DFT results

Calculations on the reaction Al(hfac)(CH3)2* → Al(hfac)(CH3)* + CH3* on Ru(0001) (hfac: hexafluoroacetylacetonate) with r2SCAN+rVV10//rev-vdW-DF2 (remark: this method puts whole depositions too far uphill) yield a reaction energy (each species adsorbed separately) of -0.84 eV. Calculations on MoCl5* dissociation to MoCl4* + Cl* on O/Mo(110) with 10.7 O atoms/nm² (slab cell with a surface area of 1.12 nm²) with rev-vdW-DF2 (remark: this method puts whole depositions too far uphill; the layer rearranges into a higher form than its reference, and a lower one may exist; it may split as it lands; a ligand has nearly left the adsorbed molecule; the layer has a lower arrangement that the search missed) yield a reaction energy (each species adsorbed separately) of -1.71 eV. With r2SCAN+rVV10, we obtain for the reaction Ru(EtCp)* + H2 → RuH* + EtCpH on methylated amorphous SiO2 (a model of SiOCH), with 2.8 Si-CH3 and 1.4 OH per nm², carrying the product of O-H* + Ru(EtCp)2 → O-Ru(EtCp)* + EtCpH (in-plane cell area 1.45 nm²) (remark: not checked against measurements; one patch of a glass that a learned potential made; the precursor's own reaction is doubtful; the slab may have a lower form) a reaction energy (from the separated reactants to the adsorbed products) of 1.27 eV, a reaction energy (from the separated reactants to the separated products) of 3.14 eV, a reaction energy (from the separated reactants to the separated products, with the surface annealed) of 3.03 eV and a desorption energy of the gaseous product of 1.87 eV. Calculations on the loss of one H atom from adsorbed HCN to the Cu(111) surface, leaving CN* and H* with r2SCAN+rVV10//rev-vdW-DF2 (remark: not checked against measurements) yield a reaction energy (each species adsorbed separately) of -0.55 eV. With optB88-vdW//r2SCAN+rVV10, we obtain for the reaction O-[C3H7Cl2Si]* + Hf(NMe2)4 → O-Hf(NMe2)3* + [C3H7Cl2Si]NMe2* (Hf(NMe2)4 = tetrakis(dimethylamido)hafnium) at a full inhibitor layer of trichloro(propyl)silane (bound by Si(nPr)Cl3 + H* → SiC3H7Cl2* + HCl; 2.5 per nm²), less one molecule per cell, on a-HfO2 slab with 6.7 surface OH per nm² (in-plane cell area 1.19 nm²) (remark: not checked against measurements; one patch of a glass that a learned potential made) a reaction energy (from the separated reactants to the adsorbed products) of -1.27 eV. Calculations on the decomposition of chemisorbed or physisorbed PF3 to surface-bound PF2 and F on Ni/Si-terminated NiSi(111) with RPBE//rev-vdW-DF2 (remark: not checked against measurements) yield a reaction energy (each species adsorbed separately) of -1.11 eV.